Calculated properties

| compound | symmetry | system | theory | lowest Γ-point phonon frequency excluding acoustic modes (imaginary reported as negative) [cm-1] |
|---|---|---|---|---|
| tetragonal Al2FeIr2MnSc2 | P-4m2 | - | GGA-PBEsol | 90.84 |
| cubic Au3V | Pm-3m | - | HSE | 74.17 |
| Ta8Si | I4/mmm | - | PET-OMat-S (machine-learned potential) | 59.75 |
| orthorhombic N4Nb2TaV | Pmm2 | biaxially strained by +3% in the (001) plane, cell otherwise fixed | r²SCAN | 162.0 |
| triclinic C32H34N2O2S2 | P-1 | at 3 GPa | PET-OMat-S+D3(BJ) (machine-learned potential) | 51.24 |
| orthorhombic Au6CdSb | Pmm2 | - | PET-OMat-S (machine-learned potential) | 37.19 |
| rhombohedral Li2O6SiW | R3 | - | PET-OMat-S (machine-learned potential) | 136.7 |
| trigonal AgAlMo2O8 | P-3m1 | - | PET-MAD-S 1.6+D3(BJ) (machine-learned potential) | -57.20 |